DFT results

[DFT-PBEsol] intermetallic TiAl3 [C2/m], Nb_Ti center, 1 of 9 replaced (remark: doubtful: it relaxed to a cell whose proportions differ from the given one's by over 8%): substitution energy = 0.20 eV
[DFT-r2SCAN] intermetallic Mg3Pd4Al2 [P-3m1], Cd_Pd center (8-fold site), 1 of 16 replaced (remark: doubtful): substitution energy = 1.82 eV